According to PBEsol ΔSCF on HSE06 geometries, a Zr atom (bonded to 5 O at 1.94 to 2.16 Å; 2.0 Å from the defect's centre; 1.3 Å into the amorphous Hf0.5Zr0.5O2 from the interface) at an O vacancy (charge +2; 0.3 Å into the amorphous Hf0.5Zr0.5O2 from the interface) in a stack of amorphous Hf0.5Zr0.5O2/amorphous SiO2 heterostructure (remark: atoms' shifts narrowly missed their lab check; one small model of the interface; includes a wider rearrangement of the stack; atoms move off their sites) has a Zr 3d binding energy shift relative to the average inside the defect-free amorphous Hf0.5Zr0.5O2 of 0.83 eV, a Zr 3d core-level shift in the initial-state approximation, relative to the average for atoms inside the amorphous Hf0.5Zr0.5O2 in the absence of the defect of 0.71 eV and a core-hole relaxation contribution to the Zr 3d chemical shift vs. the defect-free a-Hf0.5Zr0.5O2 interior average of 0.12 eV.
According to PBEsol ΔSCF on HSE06 geometries, a Zr atom (bonded to 6 O at 2.07 to 2.61 Å; 2.2 Å from the defect's centre; 1.6 Å into the amorphous ZrO2 from the interface) at an O vacancy (charge +1; spin moment 1 μB; 1.8 Å into the amorphous ZrO2 from the interface) in a stack of amorphous ZrO2/amorphous Al2O3 heterostructure (remark: atoms' shifts narrowly missed their lab check; one small model of the interface; the mean of any spin-split line) has a Zr 3d core-level shift (CLS) referenced to the same atom in the defect-free cell of -0.70 eV.
According to PBEsol ΔSCF on r²SCAN geometries, a vacancy–phosphorus defect pair (Va_O–P_Si) in zircon (ZrSiO4) (charge +1, atom: Zr with 7 O at 2.06 to 2.27 Å, 2.2 Å from the defect) (remark: such values missed their lab check, which had only other elements) has a Zr 3d binding energy shift with respect to the pristine bulk of 0.33 eV.
At the HSE06 ΔSCF on r²SCAN geometries level, an oxygen–titanium defect pair (O_i–Ti_Zr) in monoclinic zirconia (charge +2, atom: Zr with 8 O at 2.08 to 2.69 Å, 2.7 Å from the defect) (remark: such values missed their lab check, which had only other elements) shows a Zr 3d binding energy shift with respect to the pristine bulk of 0.36 eV.
At the r²SCAN ΔSCF level, a potassium–zirconium defect pair (K_i–Zr_Si) in alpha-quartz silica (charge +1, atom: Zr with 4 O at 1.93 to 1.96 Å, part of the defect) (remark: such values missed their lab check, which had only other elements) shows a Zr 3d binding energy minus that of zirconium substituting for silicon in charge state 0 of 1.01 eV, an initial-state contribution to the Zr 3d core-level shift relative to substitutional Zr on the Si site in charge state 0 of 1.06 eV and a final-state contribution to the Zr 3d core-level shift relative to Zr on the Si site in charge state 0 of -0.05 eV.
At the HSE06 ΔSCF on r²SCAN geometries level, a hydrogen–zirconium defect pair (H_i–Zr_La) in A-type lanthanum oxide (charge 0, on the O site with 4 La at 2.37 to 2.45 Å, atom: Zr with 6 O at 2.10 to 2.20 Å, part of the defect) (remark: such values missed their lab check, which had only other elements) shows a Zr 3d binding energy minus that of zirconium substituting for lanthanum in charge state +1 of -0.17 eV.
According to PBEsol ΔSCF on r²SCAN geometries, a zirconium–nitrogen defect pair (Zr_Hf–N_O) in monoclinic hafnium oxide (charge -1, on the O site with 4 Hf at 2.14 to 2.25 Å, atom: Zr with 6 O at 2.06 to 2.28 Å and 1 N at 2.17 Å, part of the defect) (remark: such values missed their lab check, which had only other elements) has a Zr 3d binding energy minus that of zirconium substituting for hafnium in charge state 0 of -0.64 eV.
At the HSE06 ΔSCF on r²SCAN geometries level, Ta on Hf's site next to a vacancy of O in HfZrO4 in Pc (polar orthorhombic phase, Hf and Zr in alternate (001) planes, charge -1, on the O site with 2 Hf at 2.12 to 2.24 Å and 2 Zr at 2.15 to 2.26 Å, atom: Zr with 6 O at 2.06 to 2.27 Å, 2.1 Å from the defect) (remark: such values missed their lab check, which had only other elements) shows a Zr 3d binding energy shift with respect to the pristine bulk of -1.94 eV.